Experiment gives ZnV2O4 (phase not stated) an ordered moment of 0.8 μB (for V, 4.2 K). At the HSE level, ZnV2O4 (R3m) shows a calculated E_LUMO − E_HOMO of 2.186 eV and a maximum local spin moment of 1.656 μ_B. According to HISS, the PdCoRh2Sc4(10-10) surface (R-3m) (3.9 Å thick) has a work function of 2.9 eV. Experiment gives bulk La3Co (D0_11, Pnma) a band gap of 0 eV (a metal, no gap). According to HSE, the (001) surface of La3Co (Pnma) (6.5 Å film) has a calculated bandgap energy of 0.0 eV. At the GGA-PBEsol level, a neutral vacant Pt site (Va(Pt)) in AlCuPt2 (I4/mmm) (relative to the pure elements, supercell of 32 atoms) shows a defect formation energy of 2.0 eV.